Fe₂CoPtNi₂ (P4mm, No. 99); HISS; net moment: 1.71 μB per atom
(110) YRuRhSn surface (F4̄3m, No. 216), thickness t = 4.6 Å; PBEsol; surface energy: 1.34 J/m²
Na2TaVSe4 (P-6m2), (11-20) surface, 3.5 Å film; r2SCAN; largest spin moment on one atom: 1.987 μB
Pt₈CuAg₃ (P4̄m2, No. 115); PBEsol; volume: 16.5 Å³ per atom